SevenNet-0+D3(BJ) (machine-learned potential) gives Y4Si3GeO14 [P21] a polycrystalline shear modulus in the Voigt-Reuss-Hill approximation of 59.51 GPa, an aggregate Young's modulus Y (VRH) of 156.9 GPa, an ω<sub>max</sub>(Γ) of the simulation cell of 985.1 1/cm, a mixing enthalpy with respect to P43212 Y<sub>2</sub>Ge<sub>2</sub>O<sub>7</sub> and P43212 Y<sub>2</sub>Si<sub>2</sub>O<sub>7</sub> of 2.664 meV atom⁻¹, a ν<sub>H</sub> of 0.319 and a polycrystalline longitudinal sound velocity of 7.103 km s⁻¹.